crystal & system & theory & remark & net s spin on the atom (in its PAW sphere) [electrons] & net p spin on the atom (in its PAW sphere) [electrons] & net d spin on the atom (in its PAW sphere) [electrons] \\
\hline
amorphous gallium-zinc oxide (1:1 Ga:Zn) & Zn atom (neighbours O at 1.91, 1.94 and 1.97 Å; nearest metal Ga at 2.91 Å; 1.96 Å from the defect) at an O vacancy (charge +1; the missing O was bonded to 2 Ga and 1 Zn; nearest metals Ga at 1.8 Å, Zn at 2.0 Å, Ga at 2.7 Å, Ga at 3.5 Å and Ga at 3.6 Å) & DFT-r2SCAN & a learned potential made the glass; this form is never the stable one in HSE06 & 0.013 & 0.019 & 0.010 \\
amorphous mixed oxide of indium, gallium and zinc in the atomic proportions 5:1:6 & In atom (neighbours O at 2.07, 2.15, 2.19, 2.19, 2.20 and 2.48 Å; nearest metal Zn at 2.91 Å; 5.59 Å from the defect) at an O vacancy holding one H (charge 0; as H on metal; the missing O was bonded to 2 In and 2 Zn; nearest metals In at 2.0 Å, Zn at 2.0 Å, In at 2.2 Å, Zn at 2.7 Å and Ga at 3.6 Å) & DFT-r2SCAN & a learned potential made the glass; this form is never the stable one in HSE06 & 0.002 & 0.002 & 0.002 \\